Calculated properties

Compound; Space group; System; Method; Remark; Result; experimental value
triclinic Hf2SiO6; P-1; -; r2SCAN meta-GGA; -; "density 8.38 g/cm³; cohesive energy 7.29 eV/atom"; -
W3Re2Si3C; P63/mcm; -; r2SCAN meta-GGA; -; formation energy 0.0 eV/atom; -
tetragonal aluminum orthovanadate; I-4; -; HSE06 hybrid DFT; -; computed band gap 5.0 eV; -
W2OsB2; Immm; -; r2SCAN meta-GGA; -; formation energy -0.2 eV/atom; -
BaPtSn3; I4mm; -; r2SCAN+rVV10; -; volume 27 Å³/atom; -
tetragonal Th2Pd2In; P4/mbm; -; r2SCAN meta-GGA; -; volume 24 Å³/atom; -
tetragonal PrIrSi3; I4mm; -; DFT (PBE); 4f moments left out; magnetic moment 0.0 μB/atom; -
CoOsAsO6; P312; -; a learned potential, which relaxed it where DFT didn't; -; "volume, as a learned potential alone relaxes it 10.33 Å³ per atom; formation energy, as a learned potential alone relaxes it -1.225 eV per atom; energy above rivals, as a learned potential alone relaxes it 78 meV per atom"; -
MnCo2Ga5; P42/mmc; -; r2SCAN meta-GGA; -; "spin polarisation of a current along its best direction 0.0 %; largest altermagnetic splitting 0.00 eV; mean altermagnetic splitting 0.000 eV; lead of the best altermagnetic order over the best other -50.0 meV per magnetic atom"; -
monoclinic Li3Fe2O5; C2/m; -; HSE06 hybrid DFT; -; band gap by HSE06 1.51 eV; -
rhombohedral SrMnF6; R-3m; -; r2SCAN+U; -; computed band gap 3.6 eV; -
orthorhombic V5OsBeSi; Pmm2; -; r2SCAN meta-GGA; -; magnetic moment 0.1 μB/atom; -
thortveitite-type Mg2As2O7; C2/m; -; r2SCAN meta-GGA; -; formation energy -2.0 eV/atom; -
tetragonal Ba2CoSbO6; I4/mmm; -; r2SCAN meta-GGA; -; "largest atomic moment 2.84 μB; magnetisation 0.00 T"; -
cubic Ca2ZnH6; Fm-3m; gap: HSE06, wavelength: 589, thickness: 500; r2SCAN with independent particles and HSE06's gap, at long wavelengths; -; "long-wave refractive index by independent particles 2.31; long-wave birefringence by independent particles 0.000"; -
tetragonal Cs4Pd2Sn9; I4; -; DFT (PBE); -; magnetic moment 0.0 μB/atom; -
Rb4Pb9; I4mm; -; HSE06 hybrid DFT; -; computed least direct gap 1.33 eV; -
trigonal potassium hexafluoroprotactinate(V); P-31c; -; HSE06 hybrid DFT; -; computed band gap 7.0 eV; -
rhombohedral sodium hydrogen fluoride; R-3m; -; r2SCAN meta-GGA; -; "density 2.22 g/cm³; energy above competing phases -31 meV/atom; cohesive energy 3.68 eV/atom"; density = 2.14 g/cm³
HfMn3Rh4; Im-3m; -; r2SCAN meta-GGA; -; magnetic moment 1.7 μB/atom; -
TlYAgTe4; P4/nmm; -; r2SCAN+rVV10; -; volume 29 Å³/atom; -
RbMn4SbP2; P4mm; -; r2SCAN+rVV10; -; "density 4.64 g/cm³; energy above competing phases 51 meV/atom; cohesive energy 3.60 eV/atom; states at Fermi level 0.10 per eV per atom"; -
tetragonal SrMgPF; P4/nmm; -; r2SCAN+rVV10; -; computed band gap 2.1 eV; -
MnNbBr6; P312; -; r2SCAN+U+rVV10; -; "density 4.48 g/cm³; energy above competing phases 40 meV/atom"; -